Calculated properties

Formula  Space group  Case  Functional  Remark  Result
6-cation-layer rutile (P42/mnm) TiO2(100) slab in vacuum  -  2×2 cell, with 3 H2O taken up on each face per 54 Å² cell  r²SCAN+rVV10  not checked against measurements  diagonal component of the surface stress tensor along the 5.90 Å cell edge (tension positive) 1.34 N/m; surface stress σs perpendicular to the 5.90 Å cell vector (negative if compressive) -0.70 N/m; magnitude of the surface shear stress along the 5.90 Å cell edge 0.01 N/m
amorphous oxide with a metal composition of In:Ga:Zn = 2:1:1  -  O atom (neighbours Ga at 1.88 Å (which has 4 O), Zn at 1.94 Å (4 O), Zn at 2.14 Å (4 O), Zn at 2.20 Å (4 O)), defect-free, quenched sample 4, 1 eV broadening, energy scale calibrated to ZnO's measured peak  r²SCAN with half a core hole  such values missed their lab check; a learned potential made the glass  position of the 5th of 5 absorption peaks at the O K edge 547.1 eV
a Ge dangling bond (backed by three Ge) near the interface of GeO2 on Ge(001)  -  1.5 Å into the Ge from interface 2, total charge +1, reaction: Ge-H + H on an anion → bare Ge + H2  DFT-r2SCAN  one path at one site in one model; a higher saddle may be missing; a lower spin state wasn't relaxed; not checked against measurements  energy of the transition state with respect to a lone neutral dangling bond, a free H2 molecule and a hole at the Ge VBM 0.92 eV
Cl on O's site in amorphous InGaZnO4 (cooled at 3 K/ps)  -  at an O site originally bonded to Zn at 1.99 Å, In at 2.03 Å, In at 2.05 Å, Fermi level at the conduction band minimum, against ½Cl2 and ½O2  DFT-r2SCAN  a learned potential made the glass; not checked against measurements; one site in one model; in a larger cell the conduction band may take its electrons; includes a lasting rearrangement of the glass  formation energy in charge state -1 2.75 eV
the aqueous reaction HF + Si(NH2)3(NHSi(NH2)3) → SiF(NH2)3 + Si(NH2)4  -  undissociated molecules at 1 mol/L in pure water, no explicit solvent  DLPNO-CCSD(T)/CBS//B3LYP-D4 plus ωB97M-V/SMD solvation  checked against only a few measurements; the continuum hydrates HF too weakly  reaction Gibbs energy ΔrG at 25 °C -87.9 kJ/mol
Ir(111), with a quarter layer of O in fcc hollows (2×2)  -  F atom (bonded to B, and to Ir of the surface) of intact adsorbed BF3, coverage 0.98 per nm²  RPBE ΔSCF on r²SCAN+rVV10 geometries  its lab check passed, but had no case like this; a bond of the surface opens  binding energy Eb of the fluorine 1s level with respect to the Fermi energy after calibration to one experimental line 684.34 eV
Si  -  migration of the Hf interstitial, path: the lowest for long-range travel, charge +1  DFT-HSE06  a change of spin could lower the barrier; the same calculation in r2SCAN missed its lab check  activation volume for migration (positive when the barrier increases with pressure) 9.5 Å^3; strain derivative of the migration barrier for biaxial strain in the (001) plane (tensile positive) -73 meV/%; min. dE_m/dε over orientations (uniaxial stress ∥ [110], tensile ε > 0) -76 meV/%; highest change in migration barrier per unit tensile strain over all orientations, uniaxial stress along [110] 8 meV/%
amorphous In-Zn mixed oxide with a molar In-to-Zn ratio of 2:1  -  In atom (neighbours O at 2.10, 2.12, 2.16, 2.18 and 2.41 Å; nearest metal In at 3.27 Å; 3.98 Å from the defect) at an O vacancy (charge +1; the missing O was bonded to 4 In; nearest metals In at 1.7 Å, In at 2.4 Å, In at 2.5 Å, In at 2.8 Å and Zn at 3.6 Å)  LAK on r²SCAN geometries  not checked against measurements; a learned potential made the glass; it may ionize in a larger cell; the isotropic part lacks core polarization; this form is never the stable one in HSE06  isotropic part of the ¹¹⁵In hyperfine tensor 61.0 MHz; ¹¹⁵In A-tensor principal value (smallest by absolute value) 55.0 MHz; intermediate-magnitude principal value of the ¹¹⁵In hyperfine tensor 56.0 MHz; ¹¹⁵In hyperfine interaction along the principal axis of strongest coupling 71.0 MHz
gas-phase conversion of SiH(CH3)3 to SiHCl(CH3)2 via protonolysis by HCl with release of CH4  -  -  transition-state theory with Eckart tunneling on PW6B95-D3(BJ)//ωB97X-D3(BJ)  the same calculation in ωB97M-V missed its lab check on rates  log10 of the high-pressure-limit rate constant (cm³ molecule⁻¹ s⁻¹) at 100 °C -33.3; log10 of the high-pressure-limit rate constant (cm³ molecule⁻¹ s⁻¹) at 200 °C -29.0; log10 of the high-pressure-limit rate constant (cm³ molecule⁻¹ s⁻¹) at 300 °C -26.2; log10 of the high-pressure-limit rate constant (cm³ molecule⁻¹ s⁻¹) at 400 °C -24.2
O absorbed interstitially just under the Al-terminated (001) surface of CuAl2 (θ phase)  -  the most weakly bound atom of an adsorbed layer of 9.6 O atoms/nm² (7 per cell), with the others left on the surface, most stable site up to 2.15 Å deep  rev-vdW-DF2  this method missed its lab check on pure metals; the layer reconstructs the surface, and other reconstructions may be lower; a host atom moved far off its site  ΔE relative to on-surface O -0.02 eV
Al on Ga's site near the interface of amorphous HfO2 on amorphous InGaZnO4  -  1.0 Å into the amorphous InGaZnO4 from interface 1  DFT-HSE06  one site in one model; shallow levels aren't counted  thermodynamically stable charge state for all Fermi levels in the gap of amorphous InGaZnO4 0.00 e
hydroxylated monoclinic ZrO2(-111), with 4.5 bridging OH per nm²  -  reaction HfCp2Cl2 → Hf(C5H5)2Cl* + Cl* (HfCp2Cl2 = dichlorobis(cyclopentadienyl)hafnium), 1.33 nm² cell  ωB97M-V//r²SCAN+rVV10  r2SCAN+rVV10 missed its lab check on barriers; includes a rearrangement of the surface  ΔE‡ (from the adsorbed state) 0.05 eV
monoclinic (P21/c) HfO2 with Nd on 6.25% of the cation sites and compensating vacancies on 1.56% of the O sites  -  stress-free, one quasi-random Hf30Nd2O63 cell  DFT (LDA)  not checked against measurements  mean optical dielectric constant 4.96
bare W(110)  -  reaction [C7H5O]* + Hf(NMe2)4 → NMe2* + [C7H5O]Hf(NMe2)3* (Hf(NMe2)4 = tetrakis(dimethylamido)hafnium) at a full inhibitor layer of benzaldehyde (bound by benzaldehyde → C7H5O* + ½ H2; 2.0 per nm²), 1.48 nm² cell  optB88-vdW//r²SCAN+rVV10  not checked against measurements; an unconfirmed saddle  ETS − E(separated reactants) -0.04 eV; ΔE‡ (from the adsorbed state) 0.91 eV
the gas-phase dissociative electron attachment e⁻ + BiI → Bi⁻ + I  -  -  ωB97M-V//ωB97X-D3(BJ)  not checked against measurements  0 K thermochemical threshold energy 0.92 eV
process e⁻ + InCl2(OH2) → InCl(OH2)⁻ + Cl (DEA, gas phase, product anion as loosely associated fragments)  -  -  B2GP-PLYP-D3(BJ)//ωB97X-D3(BJ)  not checked against measurements  0 K thermochemical threshold energy 1.52 eV
SiC  P63mc  In on Si's site at the quadruple Shockley stacking fault (4,4) on (0001), 4H polytype, Zhdanov numbers counted towards the Si face, charge -1, relative to its hexagonal site in the bulk on the polar fault's lower-energy side  PBEsol on rescaled r²SCAN geometries (VASP)  not checked against measurements; uncertain by about 0.01 eV from the potential step across the fault  segregation energy E_seg (negative if favourable) in locally hexagonal stacking, 0.9 Å from the fault centre on the anion-face side 0.122 eV; site energy ΔE in a cubic stacking environment, 1.6 Å from the centre of the planar defect towards the cation-terminated face 0.181 eV
amorphous In-Ga-Zn oxide (In:Ga:Zn = 1:2:1)  -  In atom (bonded to 6 O; 3.04 Å from the defect) at interstitial H (charge -1; as a hydroxyl; nearest metals In at 2.5 Å, In at 2.6 Å, In at 2.6 Å, Ga at 2.9 Å and In at 3.0 Å)  DFT-r2SCAN  not checked against measurements; a learned potential made the glass; it may ionize in a larger cell; metals trap two of the electrons, and in HSE06 such forms are almost never as stable as charge +1; includes a lasting rearrangement of the glass; without the cell's charged background, about 0.2 eV higher per unit of positive charge; with the core hole its sign may differ  initial-state In 1s core-level binding energy shift relative to the In average in the defect-free film -0.29 eV; initial-state In 1s core-level shift (CLS) from the same atom's binding energy in the pristine structure 0.17 eV
tetragonal O2Ru  P4_2/mnm, #136  H at an interstitial site, under 1 bar of H2, if no compound forms  PBEsol on rescaled r²SCAN geometries  not checked against measurements; run without spin, though r2SCAN would give the crystal moments  common logarithm of the equilibrium H-to-host atom ratio in solid solution at 100 °C -2.5; common logarithm of the equilibrium H-to-host atom ratio in solid solution at 400 °C -2.9; common logarithm of the equilibrium H-to-host atom ratio in solid solution at 800 °C -3.1
otherwise hydrogen-covered AlN(0001) surface  -  reaction Mg(C5H5)2(g) + NH2* → NH(MgC5H5)* + C5H6(g) (exchange with a surface group; the two bonds swap partners) at a surface Al atom, H on three top atoms in four, a neighbouring Al bears H, 1.00 nm² cell  transition-state theory on r²SCAN+rVV10  not checked against measurements; the surface rearranged as it relaxed  log10 k (s⁻¹) for barrier crossing starting from an intermediate, 1100 °C 7.1; log10 k (s⁻¹) for barrier crossing starting from an intermediate, 1350 °C 8.1; log10 k (s⁻¹) for barrier crossing starting from an intermediate, 1600 °C 8.8
a shorted capacitor of tetragonal (P4mm) PbTiO3 (001) between V(001) electrodes  -  17 cation planes thick, ending in PbO, bcc V strained to fit the film, abrupt single-domain model, planes counted from the interface that the polarization points away from  r²SCAN+rVV10  not checked against measurements; the electrode is strained by up to 7.9%  avg. cation Bader charge, cation plane no. 7 1.42 e; avg. cation Bader charge, cation plane no. 8 2.28 e; avg. cation Bader charge, cation plane no. 9 1.42 e; avg. cation Bader charge, cation plane no. 10 2.28 e; avg. cation Bader charge, cation plane no. 11 1.42 e; avg. cation Bader charge, cation plane no. 12 2.28 e
Cu on Ta's site in amorphous Ta2N  -  mean over sites  RPBE on r²SCAN geometries  not checked against measurements; a learned potential made the glass; some hops differ from the host atom's; only 1 site gave a value; sites were chosen for an easy hop of the host's atom  binding energy to a neighboring Ta vacancy (positive = attractive) -0.02 eV; Q − Q_self for the vacancy hop, with Ta as the self-diffusing atom (barrier difference less binding) -0.46 eV
single gas-phase pair of neutral Mg and Cr atoms  -  lowest electronic state found, head-on collision, by centre-of-mass energy  scalar-relativistic MP2  not checked against measurements  distance of closest approach at 1000 eV 0.4222 Å; distance of closest approach at 3000 eV 0.2726 Å
elementary step CH3C(CH2)OH* + * → CH2C(CH2)OH* + H* on Ni(111)  -  -  r²SCAN+rVV10//rev-vdW-DF2  not checked against measurements  reaction energy at infinite separation of the adsorbed species -0.29 eV
YAl2Si2  P-3m1  r2SCAN structure  PBEsol + Boltzmann transport with a constant mean free path  the same calculation in r2SCAN missed its lab check; so anisotropic that a polycrystal's value can lie far from the mean  295 K Hall concentration (unsigned, from the mean Hall coefficient) 1.13 ×10²² cm⁻³; 295 K Hall mobility per nm of MFP 3.16 cm²/(V s)
polar orthorhombic (Pca21) HfO2 with Si on 6.25% of the cation sites and uncompensated vacancies on 1.56% of the O sites  -  stress-free, one quasi-random Hf30Si2O63 cell, uniform polarization reversal with oxygen crossing the cation planes, through Pbcm  DFT-r2SCAN  not checked against measurements  activation barrier for ferroelectric switching 198.3 meV per formula unit; ΔE(reversed − initial), same dopant site occupancy 20.3 meV per formula unit; spontaneous polarization Ps (half the switched charge along c) 81.0 μC/cm2
clean Rh(111) surface  -  Si atom (in C4H12N2Si; bonded to 2 N, and to 3 Rh of the surface) of reacted SiH2(NMe2)2 (split into C4H12N2Si (on Rh) and 2 × H (on Rh)), coverage 1.01 per nm²  r²SCAN ΔSCF on r²SCAN+rVV10 geometries  its lab check passed, but had no case like this; other products may be lower  binding energy Eb of the silicon 2p3/2 level with respect to the Fermi energy after calibration to one experimental line 99.96 eV
hexagonal OZn  P6_3mc, #186  Hg_Zn at the (0001) I2 stacking fault, charge 0  PBEsol on r²SCAN geometries  not checked against measurements  segregation energy at the site closest to the fault plane (negative = bound) -0.053 eV
Si0.5Ge0.5(100)-(2×1) with the dangling bond of each dimer atom saturated by one H  -  reaction Ge-H* + GeH4 → Ge-GeH3* + H2, 1.22 nm² cell, gas at 10 Pa  transition-state theory on HSE06-D3(BJ)//r²SCAN+rVV10  not checked against measurements; one random arrangement of the alloy  log10 k in s⁻¹ for the product desorption step at 250 °C 10.9
ZrO2 (polar orthorhombic Pca2₁) doped with Ga on 6.25% of the cation sublattice and charge-balanced by vacancies on 1.56% of O sites  -  (001) film at -1% biaxial strain, one quasi-random Zr30Ga2O63 cell  r²SCAN+rVV10  not checked against measurements  direction-averaged clamped-strain static permittivity 27.3; static relative permittivity εr along the film normal at constant strain 34.9; mean optical dielectric constant 4.99; εa at fixed strain (static, long axis) 20.8; constant-strain static dielectric constant, b-axis component 26.1; static relative permittivity εr along the polar c-axis at constant strain 34.9
wurtzite GaN  P63mc  P on N's site next to interstitial H, charge -1  DFT-r2SCAN  such values missed their lab check  defect-induced change in the 1s binding energy of one nitrogen atom 2.0 Å from the center of the defect (initial-state model, relative to the perfect crystal) -0.69 eV; initial-state N 1s BE shift vs. the perfect crystal (avg. of 2 atoms, 2.1 Å from defect center) -0.88 eV; N 1s binding energy shift from the defect-free crystal in the initial-state approximation, for one atom 3.7 Å from the defect centre (lower value of 2 site types at this distance) -0.64 eV; initial-state ΔEB(N 1s) w.r.t. perfect crystal (avg. of 2 atoms at r = 3.7 Å from defect center, higher-valued of 2 site types at this r) -0.47 eV
H-containing amorphous SiBCN (8 at.% H, simulated as Si28B24N54C8H10)  -  reaction B-N + H2O → B-OH + H-N of one molecule with one B-N bond, at one 1.46 Å bond picked for a low transition state, with the attacked B bonded to 2 N and 1 C, and the leaving N to 1 B and 2 Si at angles of 109° and 114° to the bond, at the transition state  r²SCAN+rVV10  the glass is a bond-switching model; the attacked bond doesn't fully break  imaginary frequency ν‡ with the rest of the glass network frozen 1259 1/cm; B–N distance (attacked atom to leaving atom) 1.61 Å; d(B–O) between the attacked atom and the O from the molecule 1.63 Å; internuclear distance r from the transferred H to the O of the attacking molecule 1.20 Å; separation between the departing nitrogen and the hydrogen being transferred 1.34 Å